When an Ir_Mo center in MoSi2 (I4/mmm) (rich limits from the elemental reference phases or the onset of spontaneous vacancy formation, neglecting secondary compound phases) is calculated with DFT-r2SCAN (remark: not checked against measurements; may not be converged with the cell's size), the solution energy (Mo-rich, Ir from bulk Ir) is 1.27 eV and the solution energy (Si-rich, Ir from bulk Ir) is -0.14 eV.
We ran DFT-r2SCAN on a S_O center in rutile O2Sn (P42/mnm) (net spin moment: 1 μB for charge +1, 0 μB for charge 0) (remark: one charge is never the lowest (negative U); from an extrapolated curve; such barriers missed their lab check, and real ones can be far lower) and found that its Marcus capture barrier (electron capture at charge +1) is 0.18 eV, its classical capture barrier from the configuration-coordinate curves (hole capture at charge 0) is 0.04 eV and its Marcus capture barrier (hole capture at charge 0) is 0.05 eV.
When the third intermediate in the aqueous cleavage of the Si-O bond of SiF3-OSi(OH)3 (a cluster model of SiO2) by water (helped by acetic acid) (3 further explicit waters, etchant at 1 mol/L, associative path; at this point: adduct) is calculated with B3LYP-D4/C-PCM, the Si-O distance (bond to the leaving group) is 1.960 Å.
We ran RPBE on a single tantalum adatom on iridium (111) subjected to 1.5% in-plane biaxial compression (remark: the same calculation in r2SCAN+rVV10 missed its lab check on metal adatoms) and found that its adsorption energy from the free atom (negative if bound) is -7.261 eV.
We ran HSE06 on r2SCAN+rVV10 geometries on a (100) superlattice of rutile TiO2 and HfO2 (7 and 1 cation planes in turn, stress-free, space group P2/m) (remark: not checked against measurements; the rutile cell can't hold a distortion that may lower it) and found that its calculated band gap is 3.48 eV.
When a Co_Hf center in zircon-type HfO4Si (net spin moment: 3 μB for charge -2, 2 μB for charge -3) is calculated with DFT-r2SCAN, the mass-weighted displacement ΔQ between the charge states (-2/-3) is 2.79 amu^½ Å and the largest displacement of an atom between the charge states (-2/-3) is 0.30 Å.
When the band of the bend of OH bonded to two Zn (mixed with the bend of OH bonded to Ga and In; the lower in wavenumber of 2 such; one mode per cell) at the reacting site after the step O-H* + O-WF5* → (O)2WF4* + HF (earlier: WF6 binds at O-H and loses F as HF) on amorphous InGaZnO4 with 6.9 OH per nm² (1.2 nm² cell) is calculated with DFT-PBEsol (remark: such values missed their lab check in r2SCAN+rVV10; one small patch, and a learned potential made the glass; the product may have lower forms), the harmonic wavenumber is 734 cm-1.
When an O atom (bonded to 1 In and 3 Zn; 3.50 Å from the defect) at an O vacancy holding two H (charge +2; as one H on metal and a hydroxyl; the missing O was bonded to 1 In and 3 Zn; nearest metals In at 1.9 Å, Zn at 2.2 Å, Zn at 2.2 Å, Zn at 2.3 Å and In at 3.3 Å) in amorphous indium zinc oxide with an atomic In:Zn ratio of 1:3 is calculated with DFT-r2SCAN (remark: such values missed their lab check; a learned potential made the glass), the quadrupole coupling C_Q of ¹⁷O is 2.10 MHz and the field-gradient asymmetry η is 0.72.
We ran r2SCAN-D4/SMD//B3LYP-D4 on the aqueous cleavage of the Ti-N bond of Ti(OH)3-NHTi(OH)3 (a cluster model of the oxidised surface of a nitride of Ti) by H2PO4⁻ (3 further explicit waters, etchant at 1 mol/L, a path on which the metal first binds the new group) (remark: this method missed its lab check; the change with temperature is unreliable; a lower path may exist; another path, with a much lower barrier, may be taken instead; the metal has fewer neighbors than in many solids, so may react far more easily than its film; the metal may hold too few waters; ωB97M-V's barriers on metals are below measured ones; forms with a further bridge, which can be much lower, were left out) and found that its log10 of the Eyring rate per bond in s⁻¹ (80 °C, 1 mol/L of etchant) is 8.5 and its log10 of the Eyring rate per bond in s⁻¹ (160 °C, 1 mol/L of etchant) is 9.6.
When polar orthorhombic (Pca21) HfO2 with Sr on 3.12% of the cation sites and Ta on 6.25% of the cation sites (stress-free, one quasi-random Hf29Ta2SrO64 cell) is calculated with DFT (LDA) (remark: not checked against measurements), the lattice constant a is 5.190 Å, the lattice constant b is 4.986 Å and the lattice constant c is 5.008 Å.
When an O vacancy with 2 N in place of 2 O beside it near the interface of orthorhombic Hf0.5Zr0.5O2(100) on amorphous SiO2 (orthorhombic Hf0.5Zr0.5O2 side, distance to interface 1 = 0.7 Å) is calculated with DFT-r2SCAN (remark: one site in one model; a metastable level in HSE06; involves a charge at which two N have bonded as N2 or its anion; includes a wider rearrangement of the stack; its depth differs with its charge; the same calculation in HSE06 missed its lab check), the transition level above valence band of orthorhombic Hf0.5Zr0.5O2 (+6/+5) is 0.96 eV.
When a Ba_Zr center in O2Zr (Pca21) is calculated with DD-RSH-CAM, the transition level above valence band (0/-2) is 2.26 eV and the transition level below conduction band (0/-2) is 4.22 eV.